DFT results

With r²SCAN, we obtain for Rb2V3O8 (P4bm) (remark: the magnetic order is undecided) a net spin moment of 0.1 Bohr magnetons per atom.